When the C_N defect (next to 3 Hf and 3 Zr) in ordered Hf0.5Zr0.5N in C2/m, monoclinic (25% C doping) is calculated with DFT-r2SCAN, the length of lattice vector a is 10.77 angstrom, the lattice constant b is 3.238 angstrom, the c-axis length is 5.627 angstrom, the average distance from the dopant site to its 6 nearest neighbors is 2.276 angstrom and the per-atom volume change ΔV/V_0 is 2.072 %.

We ran optB86b-vdW on the neutral Li_i defect in ordered HfSSe0.5Te0.5 in P3m1, trigonal (supercell of 24 atoms) and found that its D(E) averaged from about 0.4 eV below to about 0.4 eV above E_F is 0.297 states/eV per atom.

When the (110) surface of W2Cr5 in C2/m (12.0 Å film) is calculated with optB88-vdW (remark: doubtful), the electron work function is 4.7 eV.

When a sheet of 2H-WTe2 in P63/mmc (1 layer) is calculated with r2SCAN+rVV10, the ionisation energy is 4.9 eV.